Calculated properties

| formula | symmetry | system | theory | remark | formation energy E<sub>f</sub> [eV] |
|---|---|---|---|---|---|
| laitakarite (Bi<sub>4</sub>Se<sub>3</sub>) | - | point defect Va<sub>Se</sub><sup>0</sup> (6-fold site), Se-rich limit, 28-atom supercell | r2SCAN+D3(BJ) | doubtful: it includes the strain energy of another functional's geometry | 2.37 |
| V<sub>3</sub>Al | Pm-3n | point defect Va<sub>V</sub><sup>0</sup>, V-rich limit, 32-atom supercell | optB86b-vdW | doubtful: it includes the strain energy of another functional's geometry | 2.04 |